Task: estimate the r2SCAN result for NbAs2 (niobium diarsenide) (space group C2/m).
Answer: net moment 0.00 μB/atom

Task: estimate the r2SCAN result for a (010)-oriented CaNiGa4 surface (space group Cmcm) (remark: on (010), next to Ca and Ga).
Answer: barrier to splitting adsorbed H2 in r2SCAN 0.74 eV, barrier to splitting gaseous H2 in r2SCAN 0.608 eV and transition-state energy for splitting H2 in r2SCAN 0.61 eV

Task: estimate the r2SCAN+rVV10 result for Ag8Hg16In7NbSe32 (space group P1).
Answer: density 6.93 g/cm³, energy above competing phases 59 meV/atom, cohesive energy 2.66 eV/atom and states at Fermi level 0.07 per eV per atom

Task: estimate the HSEsol result for Cu8In4Al4AsTe15 (space group P1).
Answer: density 5.75 g/cm³ and energy above competing phases 30 meV/atom

Task: estimate the r2SCAN result for a (11-21)-oriented NbCrSi surface (space group P-62m).
Answer: surface energy 2.19 J/m2

Task: estimate the r2SCAN+rVV10 result for the (110) surface of antiperovskite Ca3SnO (space group Pm-3m) (remark: may be polar).
Answer: surface energy 1.54 J/m2

Q: What does r2SCAN give for Ti6CN3 (space group P21/m)?
A: The density is 5.09 g/cm³, the energy above competing phases is 108 meV/atom, the cohesive energy is 6.40 eV/atom and the states at Fermi level is 0.40 per eV per atom.

Task: estimate the r2SCAN result for a (311)-oriented Mg2Ir5AlB2 surface (space group P4/mbm).
Answer: surface energy 2.38 J/m2

Q: What does r2SCAN+rVV10 give for a (0001)-oriented ordered MoSe0.5S1.5 surface (space group P3m1) (remark: edges about 0.4 eV higher on a face of like energy)?
A: The semilocal electron affinity is 4.63 eV and the semilocal ionisation energy is 5.34 eV.

Q: What does HSE06 give for Ba2CuO2I (space group P21/m)?
A: The calculated band gap is 3.92 eV.

Q: What does r2SCAN give for Ti8O9 (space group C2/m)?
A: The energy of formation is -2.76 eV/atom.

Task: estimate the RPBE result for the (111) surface of Fe3Pd13 (space group Amm2).
Answer: adsorption energy of H by RPBE -0.28 eV, adsorption energy of S by RPBE -1.494 eV and adsorption energy of H less that of S by RPBE 1.21 eV

Task: estimate the r2SCAN result for Hf36ZrSi17C18 (space group P-6m2).
Answer: energy of formation -0.83 eV/atom

Q: What does HSEsol give for Sr7MgTi12O32 (space group Cm)?
A: The net moment is 0.00 μB/atom.

Q: What does r2SCAN give for TiPdGe (space group Pnma)?
A: The bulk modulus is 165 GPa.

Q: What does r2SCAN+U give for NaSmCoWO6 (space group P21)?
A: The density is 7.24 g/cm³ and the energy above competing phases is -9 meV/atom.

Task: estimate the r2SCAN result for CaBi2Se2F4 (space group I4/mmm).
Answer: energy of formation -2.29 eV/atom

Q: What does r2SCAN give for a (111)-oriented Cu7Ag surface (space group Pmmm)?
A: The surface energy is 1.48 J/m2.

Task: estimate the r2SCAN result for AgZr7O16 (space group P1).
Answer: shear modulus 93 GPa and Young's modulus 241 GPa

Task: estimate the r2SCAN+U result for the (10-17) surface of geikielite (MgTiO3) (space group R-3).
Answer: surface energy 1.20 J/m2

Q: What does r2SCAN+rVV10 give for a (100)-oriented Sc3TiO surface (space group Pm-3m)?
A: The surface energy is 1.42 J/m2.

Q: What does a hydrogen-like model (on r2SCAN's band mass) give for a Cu interstitial in ordered Mg0.5Zn0.5S (space group P-4m2) (remark: a hydrogen-like estimate)?
A: The defect's donor level by HSE06, below the conduction-band bottom is 0.06 eV and the defect's deepest level by HSE06, from the nearer band edge is 0.06 eV.

Q: What does HSE06 give for KP3O8 (space group P-3)?
A: The calculated least direct gap is 7.42 eV.

Measurements on MgCl2 (R-3m) find a formation enthalpy of -641.32 kJ/mol, or -2.2156 eV/atom (298.15 K).
Task: estimate the r2SCAN+rVV10 result for α-MgCl2 (space group R-3m).
Answer: energy of formation -2.23 eV/atom